Formula & System & Functional & Remark & Result \\
\hline
Si(110) surface with all other sites capped by H & band of the bend of SiH bonded to Ge and two Si (2 modes per cell) beside the reacting site before the step SiHCl3(g) → SiHCl2* + Cl* (at two bonded surface atoms (bare Ge and bare Ge)), simulation cell of 1.3 nm² & rev-vdW-DF2 & not checked against measurements & infrared intensity (per cell, field normal to the surface) 0.9 km/mol \\
single Pt atom adsorbed on the Al(111) surface at a biaxial tensile strain of 1.5% & - & transition-state theory on r2SCAN+rVV10 & not checked against measurements; the adatom is metastable, as it's lower once it enters or rearranges the surface; the prefactor is assumed, and may be tenfold off & rate per path of exchange with a surface atom (25 °C) 5.5e+08 s⁻¹; rate per path of exchange with a surface atom (100 °C) 4.5e+09 s⁻¹; rate per path of exchange with a surface atom (250 °C) 5.3e+10 s⁻¹; rate per path of exchange with a surface atom (400 °C) 2.2e+11 s⁻¹ \\
amorphous Ga-Zn oxide (Ga:Zn = 1:2) & Zn atom (bonded to 5 O; 3.15 Å from the defect) at interstitial H (charge +1; as a hydroxyl; nearest metals Zn at 2.5 Å, Ga at 2.5 Å, Zn at 2.6 Å, Zn at 2.9 Å and Zn at 3.1 Å) & LAK on r2SCAN geometries & such values missed their lab check; a learned potential made the glass & quadrupole coupling C_Q of ⁶⁷Zn 17.0 MHz \\
gas-phase ion-pair formation e⁻ + SbMe2(tBu) → SbMe(tBu)⁺ + CH3⁻ + e⁻ & - & PBE0-D3(BJ)//ωB97X-D3(BJ) & not checked against measurements & thermochemical threshold energy at 0 K 9.68 eV \\
amorphous In-Zn-O with In:Zn = 2:1 & Zn atom (neighbours O at 1.84, 1.88 and 1.92 Å; nearest metal Zn at 2.71 Å; 2.68 Å from the defect) at an O vacancy (charge +2; the missing O was bonded to 1 In and 3 Zn; nearest metals Zn at 1.8 Å, Zn at 2.0 Å, In at 2.7 Å, Zn at 2.7 Å and In at 3.3 Å) & r2SCAN ΔSCF & not checked against measurements; a learned potential made the glass; without the cell's charged background, about 0.2 eV higher per unit of positive charge & core-level Zn 2p binding-energy shift (relative to its element's mean in the defect-free film) 0.46 eV \\
gas-phase ligand exchange between RuOF$_{4}$ and SiH$_{2}$Cl$_{2}$ to form RuOClF$_{3}$ and SiH$_{2}$ClF & - & ωB97X-D3(BJ) & - & Ru-Cl distance (new bond in the first product) 2.20 Å; Ru-Cl Mayer bond order (new bond in the first product) 1.06; Hirshfeld charge on the Ru in the first product 0.91 e; Si-F distance (new bond in the second product) 1.59 Å; Si-F Mayer bond order (new bond in the second product) 1.11; Hirshfeld charge on the Si in the second product 0.44 e \\
gas-phase ligand exchange between Sc(CH$_{3}$)Br$_{2}$ and Al(CH$_{3}$)$_{3}$ to form Sc(CH$_{3}$)$_{2}$Br and Al(CH$_{3}$)$_{2}$Br & - & ωB97M-V//ωB97X-D3(BJ) & not checked against measurements & reaction enthalpy at 298 K 55.6 kJ/mol; Gibbs energy of reaction at 100 °C and 1 bar 48.4 kJ/mol; Gibbs energy of reaction at 200 °C and 1 bar 46.4 kJ/mol; Gibbs energy of reaction at 300 °C and 1 bar 44.3 kJ/mol; Gibbs energy of reaction at 400 °C and 1 bar 42.1 kJ/mol \\
amorphous Ga2O3 & Ga atom (bonded to 5 O; 3.42 Å from the defect) at an O vacancy holding one H (charge -1; as H on metal; the missing O was bonded to 3 Ga; nearest metals Ga at 1.4 Å, Ga at 1.5 Å, Ga at 2.6 Å, Ga at 2.8 Å and Ga at 3.4 Å) & DFT (r2SCAN) & not checked against measurements; a learned potential made the glass; the structure isn't a minimum in HSE06; metals trap two of the electrons; without the cell's charged background, about 0.2 eV higher per unit of positive charge; with the core hole its sign may differ & initial-state Ga 1s binding-energy shift (relative to its element's mean in the defect-free film) -0.26 eV; initial-state Ga 1s binding-energy shift (relative to the same atom without the defect) -0.09 eV \\
HfF$_{4}$(-111) & reaction Hf(acac)3* + F* + Hacac(g) → Hf(acac)4* + HF(g) at a top Hf atom (originally bonded to 6 F), cell area 1.78 nm² & ωB97M-V//r2SCAN+rVV10 & not checked against measurements; a state may be metastable; crowded by its periodic images & reaction energy of the ligand's uptake 0.12 eV \\
reaction Co(tmeda)Cl2* → Co(tmeda)Cl* + Cl* on Co/Si-terminated CoSi2(110) & tmeda: tetramethylethylenediamine & harmonic transition-state theory on rev-vdW-DF2 & this method missed its lab check on barriers & log10 of the forward rate constant in s⁻¹ (200 °C) 12.1; log10 of the forward rate constant in s⁻¹ (300 °C) 12.3; log10 of the forward rate constant in s⁻¹ (400 °C) 12.4; log10 of the backward rate constant in s⁻¹ (300 °C, per site at unit coverages) 6.6; log10 of the reaction probability per collision from the gas (300 °C) 0.0 \\
CH$_{3}$OH* → CH$_{2}$OH* + H* on Ru(0001) precovered with 11.8 O/nm² & A = 1.02 nm² & rev-vdW-DF2 & the barrier may be too high, as the path starts above the reactants' lowest state & C-H distance in the transition state (breaking bond) 1.74 Å; magnitude of the transition state's imaginary frequency (rigid slab) 738 cm-1; net Bader charge on the adsorbate in the transition state 0.11 e; zero-point correction to the forward barrier -0.17 eV \\
Ba,Ta-codoped polar orthorhombic ZrO$_{2}$ (Pca2₁) with 6.25% Ba and 12.5% Ta on the cation sites & cell relaxed to zero stress, single Zr$_{26}$Ta$_{4}$Ba$_{2}$O$_{64}$ SQS, all units switched together via the tetragonal structure & r2SCAN+rVV10 & - & volume per cation site (at the transition state) 34.82 Å³; computed band gap (at the transition state) 3.80 eV \\
alpha-Al$_{2}$O$_{3}$ & fluorine substituting for oxygen adjacent to lanthanum substituting for aluminum (F$_{\mathrm{O}}$–La$_{\mathrm{Al}}$), charge 0, spin 1/2, about C1 symmetry, nucleus: Al with 5 O at 1.78 to 2.07 Å, 2.79 Å from the atom with the most spin & hybrid DFT (HSE06) & this charge is never the stable one & net spin on the atom (in its Voronoi cell) 0.047 electrons; net s spin on the atom (in its PAW sphere) 0.007 electrons; net p spin on the atom (in its PAW sphere) 0.008 electrons; net d spin on the atom (in its PAW sphere) 0.004 electrons \\
Si$_{0.25}$Ge$_{0.75}$(001)-2×1:H (termination intact outside the reaction site) & band of the symmetric B-H stretch of BH2 bonded to two Si (one mode per cell) at the reacting site after the step B2H6(g) → BH3* + BH3(g) (at the two atoms of one dimer (bare Si and bare Si)), simulation cell of 2.5 nm² & rev-vdW-DF2 & not checked against measurements; the product may have lower forms & infrared intensity (per cell, field normal to the surface) 20 km/mol \\
reaction Cu(CH3C(O)CHC(CH2)O)(P(CH3)3)* → Cu(P(CH3)3)* + CH3C(O)CHC(CH2)O* on Al/Cu-terminated θ-CuAl2(101) & - & optB88-vdW//rev-vdW-DF2 & the same calculation in rev-vdW-DF2 missed its lab check; the saddle has no imaginary mode on a rigid slab; DFT didn't follow the whole path; an earlier saddle may be higher & activation barrier from the adsorbed reactant 0.39 eV \\
the reaction MoH* → Mo* + H* on Mo/Si-terminated tetragonal MoSi2(110) & - & rev-vdW-DF2 & this method missed its lab check & activation barrier from the adsorbed reactant 0.32 eV \\